Simulation summary

alpha-GaN, pair made of a missing gallium atom and fluorine at the nitrogen position, charge +1, spin 1, about Cs symmetry, nucleus: Ga with 4 N at 1.93 to 1.95 Å, 1.93 Å from the atom with the most spin, mean of 2 alike; hybrid DFT (HSE06) (remark: the ground state is unsure); quadrupole coupling eQVzz/h of ⁶⁹Ga: 11.5 MHz; field-gradient asymmetry η: 0.14; net spin on the atom (in its Voronoi cell): -0.006 electrons; net s spin on the atom (in its PAW sphere): -0.006 electrons; net p spin on the atom (in its PAW sphere): -0.011 electrons; net d spin on the atom (in its PAW sphere): 0.009 electrons